Computed values

compound; symmetry; case; functional; remark; result
β-Si3N4; #176; N(Si), net spin 1 μB at charge +2 and 0 μB at charge +1; DD-r2SCAN; "a lower electronic state was found; from an extrapolated curve; such values missed their lab check"; relaxation energy (charge +2, from the geometry of charge +1) 2.35 eV
monoclinic HfO2; -; Ta(i), net spin 1 μB at charge -2 and 0 μB at charge -3; r2SCAN; "one charge is never the lowest (negative U); one charge would lose its carrier to a band; from an extrapolated curve; such values missed their lab check"; "relaxation energy (charge -3, from the geometry of charge -2) 0.87 eV; Huang Rhys factor (charge -3, from the geometry of charge -2) 40"
α-quartz SiO2; #154; V(O), net spin 1 μB at charge +1 and 0 μB at charge 0, in a metastable form at charge +1; HSE06; "one charge is never the lowest (negative U); such values missed their lab check"; "relaxation energy (charge +1, from the geometry of charge 0) 1.65 eV; Huang Rhys factor (charge +1, from the geometry of charge 0) 39; effective phonon energy (charge +1, along the +1/0 configuration coordinate) 36 meV; relaxation energy (charge 0, from the geometry of charge +1) 2.30 eV; Huang Rhys factor (charge 0, from the geometry of charge +1) 39; effective phonon energy (charge 0, along the +1/0 configuration coordinate) 54 meV"
diamond cubic Si; -; Zn(i), net spin 1 μB at charge +1 and 0 μB at charge 0; HISS; such values missed their lab check; "relaxation energy (charge +1, from the geometry of charge 0) 0.01 eV; Huang Rhys factor (charge +1, from the geometry of charge 0) 0.29; effective phonon energy (charge +1, along the +1/0 configuration coordinate) 36 meV; relaxation energy (charge 0, from the geometry of charge +1) 0.01 eV; Huang Rhys factor (charge 0, from the geometry of charge +1) 0.29; effective phonon energy (charge 0, along the +1/0 configuration coordinate) 36 meV"
InGaZnO4; #10; Ag(Ga), with its cations ordered, net spin 1 μB at charge -1 and 0 μB at charge -2; HISS; such values missed their lab check; "relaxation energy (charge -1, from the geometry of charge -2) 1.37 eV; Huang Rhys factor (charge -1, from the geometry of charge -2) 36; effective phonon energy (charge -1, along the -1/-2 configuration coordinate) 34 meV; relaxation energy (charge -2, from the geometry of charge -1) 1.30 eV; Huang Rhys factor (charge -2, from the geometry of charge -1) 45; effective phonon energy (charge -2, along the -1/-2 configuration coordinate) 25 meV"